DFT results

Q: What does r2SCAN meta-GGA give for La substituting for Y (20-fold site) in YCuAl₂ [C2/m, No. 12] (on 1 of 9 sublattice sites)?
A: The density of states N(E) averaged over approximately EF ± 0.4 eV is 0.496 states/eV per atom.

Task: estimate the SG4 result for Bi substituting for Ga in h-gallium(II) telluride (on 1 of 16 sublattice sites).
Answer: density of states N(E) averaged over approximately EF ± 0.4 eV 0.060 states/eV per atom

Task: estimate the SOGGA11 result for Sr2Au4ZnSi3 [C222].
Answer: density of states N(E) averaged over approximately EF ± 0.4 eV 0.391 states/eV per atom

Task: estimate the SG4 result for Ca3Cu4Ga4 [I-42m].
Answer: density of states N(E) averaged over approximately EF ± 0.4 eV 0.464 states/eV per atom